Simulation summary

trigonal CaAl₂Ge₂O₈ (P3̄, No. 147) was studied in WC (remark: doubtful: it includes the strain energy of another functional's geometry), where its formation enthalpy equals -2.4 eV per atom. monoclinic Sc₄InYN₆ (C2/m, No. 12) was studied in GGA-PBEsol (remark: doubtful), where its conduction-band effective mass equals 0.32 mₑ. AgInTe2 (P-4m2) was studied in r2SCAN meta-GGA, where its minimum optical phonon frequency ω_min at the Γ point (imaginary modes negative) equals 29.70 1/cm, its lattice thermal conductivity at 300 K, averaged over x, y and z equals 2.459 W/(m·K) and its orientation-averaged phonon thermal conductivity at 300 K for isotopically pure material equals 2.469 W/(m·K). Experimentally, AgInTe2 (chalcopyrite, I-42d) has a thermal conductivity of 0.015 W/(cm K). Within OFR2, Ca2SSe (R-3m) (-0.75% biaxial strain in the (0001) plane) is found to have a volume per atom of 24 Å³/atom. Within GGA-PBEsol, monoclinic PbCdSn₂Te₄ (P2/m, No. 10) ([001] axis strained by -2.4%, remaining dimensions unchanged) is found to have a minimum optical phonon frequency ω_min at the Γ point (imaginary modes negative) of 23.57 1/cm. trigonal TaSi₂C₃ (P3m1, No. 156) ([0001] axis strained by +2%, remaining dimensions unchanged) was studied in GGA-PBEsol (remark: without LO-TO splitting), where its highest Γ-point phonon frequency equals 748 1/cm. orthorhombic Ta₅Rh (Cmmm, No. 65) was studied in PET-OMat-S (machine-learned potential), where its volume per atom equals 17 Å³/atom. Au2HgSiSSe3 (Cm) was studied in PET-OMAD-S (machine-learned potential), where its minimum optical phonon frequency ω_min at the Γ point (imaginary modes negative) equals 23.70 1/cm. Within DD-PBE0, tetragonal Li₅PSe (P4/mmm, No. 123) (keeping the Li₅PS lattice) is found to have a calculated band gap of 2.4 eV. AuAgF6 (R-3) was studied in r2SCAN meta-GGA (remark: doubtful: two programs disagree under PBEsol), where its mh* (harmonic average over directions) equals 0.528 mₑ. Within r2SCAN+rVV10, rhombohedral Sc₂Se₂Te (R3m, No. 160) is found to have a minimum optical phonon frequency ω_min at the Γ point (imaginary modes negative) of 60.06 1/cm. Within vdW-DF3-opt2, trigonal MgYCu₂Ga₂ (P3̄m1, No. 164) is found to have a volume per atom of 17 Å³/atom. Within optB88-vdW, monoclinic CsKWO₂F₄ (Cm, No. 8) is found to have a formation enthalpy of -2.8 eV per atom. Within LAK, orthorhombic LaGaSe₂ (Pmn2₁, No. 31) is found to have a mh* (harmonic average over directions) of 0.520 mₑ. Within PET-OMat-S+D3(BJ) (machine-learned potential), monoclinic ScInS₃ (P2₁/m, No. 11) (+0.75% uniaxial strain parallel to [010]) (remark: without LO-TO splitting) is found to have a highest Γ-point phonon frequency of 362 1/cm. Within HSE03, rhombohedral Sc₆TeO₁₂ (R3̄, No. 148) is found to have a calculated band gap of 5.1 eV.